DFT results

Formula  Symmetry  System  Method  Result  measured
wurtzite SiC  -  neutral carbon-on-silicon antisite defect, 36 atoms/cell  HSE06@PBE  calculated widest DOS gap near the Fermi level EF 3.180 eV; calculated highest occupied to lowest unoccupied eigenvalue gap 3.180 eV  undoped SiC (2H, P63mc): band gap = 3.2 eV
intermetallic CoAl  #166  (10-10) surface, film thickness 5.5 Å  PBE  work function φ 4.23 eV  -
In₅GaTe₆ (indium gallium telluride)  -  free-standing 2D crystal  PBE0@PBE  conduction band minimum below the vacuum level 3.24 eV  -
Ga5P4As  Cm  (010) surface, 5.8 Å film  HSE06@PBE  calculated band gap Eg 1.00 eV  bulk GaP0.8As0.2 (alloy, F-43m): band gap = 2.06 eV (polycrystal, indirect, photovoltaic and luminescence)